{"formula": "Ge at the Σ3 (112)[1-10] symmetric tilt grain boundary of bcc Mo", "case": "most stable solute configuration, Γ = 1/0.73 atoms/nm²", "xc": "r2SCAN meta-GGA", "nearest Mo neighbour distance from the Ge solute [Å]": 2.69, "Bader charge on the Ge solute atom [e]": -0.60, "Voronoi volume of the Ge solute [Å3]": 15.9}